Within harmonic transition-state theory on r2SCAN+rVV10//rev-vdW-DF2, the elementary step SiHI* → SiH* + I* at the Si/Ti-terminated (0001) surface of Ti5Si3 (remark: the same calculation in rev-vdW-DF2 missed its lab check on barriers; run without spin, with rev-vdW-DF2's change with spin added; the program warned about an electronic state; the barrier may be far too high, as the top wasn't joined to the reactant; no saddle, as the path falls straight to the products) is found to have a log10 of the forward rate constant in s⁻¹ (200 °C) of 3.4, a log10 of the forward rate constant in s⁻¹ (300 °C) of 5.1, a log10 of the forward rate constant in s⁻¹ (400 °C) of 6.2 and a log10 of the backward rate constant in s⁻¹ (300 °C, per site at unit coverages) of -4.8. SiH3Cl* → SiH2Cl* + H* on Si-terminated C54-TiSi2(111) with preadsorbed C6H6 at 1.7 nm⁻² (simulation cell of 1.82 nm² in the surface plane) was studied in harmonic transition-state theory on RPBE//rev-vdW-DF2 (remark: a pose with a barely broken bond is lower; an adsorbed state may be short-lived; the reactant is unbound in this method, so this means little), where its log10 of the forward rate constant in s⁻¹ (200 °C) equals 12.0, its log10 of the forward rate constant in s⁻¹ (300 °C) equals 12.1 and its log10 of the forward rate constant in s⁻¹ (400 °C) equals 12.2. the reaction Ru(CH2CHCHCH2)(PhEt)* + O* → Ru(cyclo[C(CHCH3)CHCHCHCHCH])(CH2CHCHCH2)* + OH* on Ru(0001) precovered with 5.0 O per nm² (1.59 nm² cell, PhEt: ethylbenzene) was studied in harmonic transition-state theory on r2SCAN+rVV10//rev-vdW-DF2 (remark: the same calculation in rev-vdW-DF2 missed its lab check on clean surfaces' barriers; a pose with a barely broken bond is lower; an adsorbed state may be short-lived; may be too fast, as any rise to the separated fragments isn't counted), where its log10 of the forward rate constant in s⁻¹ (200 °C, per site at unit coverages) equals 2.0, its log10 of the forward rate constant in s⁻¹ (300 °C, per site at unit coverages) equals 3.9 and its log10 of the forward rate constant in s⁻¹ (400 °C, per site at unit coverages) equals 5.3. Within harmonic transition-state theory on RPBE//rev-vdW-DF2, *CF2C(O)O → *CFC(O)O + *F over Ir(100) is found to have a log10 of the forward rate constant in s⁻¹ (200 °C) of 10.1, a log10 of the forward rate constant in s⁻¹ (300 °C) of 10.7, a log10 of the forward rate constant in s⁻¹ (400 °C) of 11.2 and a log10 of the backward rate constant in s⁻¹ (300 °C, per site at unit coverages) of 4.1. Within harmonic transition-state theory on RPBE//rev-vdW-DF2, the reaction Mo(NH3)P(PF3)* → MoP(PF3)* + NH3* on Mo/N-terminated β-Mo2N(001) is found to have a log10 of the forward rate constant in s⁻¹ (200 °C) of 6.3, a log10 of the forward rate constant in s⁻¹ (300 °C) of 7.6 and a log10 of the forward rate constant in s⁻¹ (400 °C) of 8.5. Rh(acac)(CO)2* → Rh(CH3C(O)CHC(CH2)O)(CO)2* + H* on Rh(111) with a C2H5 precoverage of 5.1 per nm² (1.57 nm² cell, acac: acetylacetonate) was studied in harmonic transition-state theory on r2SCAN+rVV10//rev-vdW-DF2 (remark: the same calculation in rev-vdW-DF2 missed its lab check on clean surfaces' barriers; the barrier may be too high, as the path starts above the reactants' lowest state; the slab's lower magnetic state isn't used; may be too fast, as any rise to the separated fragments isn't counted), where its log10 of the forward rate constant in s⁻¹ (200 °C) equals -8.5, its log10 of the forward rate constant in s⁻¹ (300 °C) equals -4.9, its log10 of the forward rate constant in s⁻¹ (400 °C) equals -2.3 and its log10 of the reaction probability per collision from the gas (300 °C, if the layer doesn't block it) equals -5.3. Within harmonic transition-state theory on RPBE//rev-vdW-DF2, the reaction Si3H8* → SiH3SiH2SiH2* + H* on Si-terminated HfSi(210) (axes b < c < a) (remark: an adsorbate has partly split) is found to have a log10 of the forward rate constant in s⁻¹ (200 °C) of 10.6, a log10 of the forward rate constant in s⁻¹ (300 °C) of 11.1, a log10 of the forward rate constant in s⁻¹ (400 °C) of 11.5 and a log10 of the backward rate constant in s⁻¹ (300 °C, per site at unit coverages) of 9.1. Within harmonic transition-state theory on r2SCAN+rVV10//rev-vdW-DF2, cleavage of Al(CH3)3Cl* into Al(CH3)3* + Cl* on a D0₂₃ ZrAl3(110) slab terminated by Al (remark: the same calculation in rev-vdW-DF2 missed its lab check on barriers) is found to have a log10 of the forward rate constant in s⁻¹ (200 °C) of 6.8, a log10 of the forward rate constant in s⁻¹ (300 °C) of 8.1, a log10 of the forward rate constant in s⁻¹ (400 °C) of 9.0 and a log10 of the backward rate constant in s⁻¹ (300 °C, per site at unit coverages) of 2.0.